Within HSE06, Ba3Sc2O5Se (space group #123) is found to have a calculated minimum direct band gap of 3.58 eV and a calculated band-gap energy (incl. SOC) of 3.28 eV.

Within r2SCAN+rVV10, TiMoRe2 (space group Fm-3m) is found to have a volume of 14.9 Å³ per atom.

Within r2SCAN, Nb2Co3Ge (space group #194) is found to have a bulk modulus of 197 GPa.

Within r2SCAN, RbTi2OSe2 (space group #123) is found to have a magnetization M of 0.00 μ_B/atom.

Within r2SCAN, the (001) surface of BaAg (space group Pnma) is found to have a specific surface energy of 0.45 J/m2.

Within r2SCAN, the (01-12) facet of ScAlCO (space group #166) is found to have a specific surface energy of 1.60 J/m2.

ordered BeHg0.125Cd0.875Si2As4 (space group #82) was studied in r2SCANh, where its calculated band-gap energy (incl. SOC) equals 1.80 eV, its volumetric mass density equals 4.77 g cm⁻³ and its energy above the lowest-energy combination of other phases equals 44 meV/atom.

Within r2SCAN, ordered PbCu2Cd0.5Zn0.5S4 (space group #111) is found to have a magnetization M of 0.00 μ_B/atom.

The (10-10) facet of Ca2Pd6P3 (space group #189) was studied in r2SCAN, where its work function φ equals 3.71 eV.

SrGa2As2 (space group #194) (temperature: 300, doping: 20) was studied in a constant relaxation time in r2SCAN with spin-orbit coupling, where its n-type Seebeck coefficient S (CRTA, n = 10²⁰ cm⁻³, T = 300 K) equals -106 μV/K and its thermopower at 300 K for hole doping of 10²⁰ cm⁻³ within the constant scattering time approximation equals 37 μV/K.

Ga4TiO8 (space group C2/m) was studied in HSE06, where its calculated minimum direct band gap equals 4.27 eV and its calculated band-gap energy (incl. SOC) equals 4.26 eV.

Bi3AuSe2 (space group #139) (NSP calculation) was studied in r2SCAN+rVV10, where its volumetric mass density equals 9.85 g cm⁻³, its cohesive energy (E_coh) equals 2.98 eV per atom and its electronic DOS g(EF) equals 0.467 per eV per atom.

YMoO3 (space group #62) was studied in r2SCAN+rVV10, where its maximum on-site magnetic moment equals 1.48 μB, its saturation magnetization equals 0.00 T and its energetic preference for ferromagnetism over the lowest-lying alternative ordering equals -167 meV per magnetic atom.

Within HSE06, Ba8Zr3Sb4O24 (space group I4/mmm) is found to have a volume of 14.5 Å³ per atom.

Pb11CdSn4Te16 (space group #8) (NSP calculation) was studied in HSEsol, where its calculated band-gap energy equals 0.06 eV.

Within r2SCAN+rVV10, CaMgS2 (space group R-3m) is found to have a heat of formation of -2.07 eV per atom.

Within r2SCANh, AgAuTeS3 (space group #11) is found to have a calculated band-gap energy of 0.61 eV.

The (131) facet of YNi4Pt (space group #65) was studied in r2SCAN, where its specific surface energy equals 2.00 J/m2.

LaTiSbO6 (space group P312) was studied in HSE06, where its volume equals 13.5 Å³ per atom.

Y11Ni4Zn9 (space group Cmmm) was studied in r2SCAN, where its volume equals 20.9 Å³ per atom.

Ti8Al24C (space group #160) (NSP calculation) was studied in r2SCAN, where its heat of formation equals -0.30 eV per atom.

Zn3BeO4 (space group #121) was studied in r2SCAN, where its volumetric mass density equals 5.40 g cm⁻³, its energy above the lowest-energy combination of other phases equals 39 meV/atom and its cohesive energy (E_coh) equals 4.35 eV per atom.

Within r2SCAN, Ba4Nb2WO12 (space group #160) is found to have a bulk modulus of 118 GPa.

Within r2SCAN+rVV10, the (0001) facet of La6GaSi2 (space group #189) is found to have a specific surface energy of 1.04 J/m2.